Simulation summary

Within DFT-r2SCAN, YNi2B2C (I4/mmm) is found to have a formation enthalpy of -0.6 eV atom⁻¹.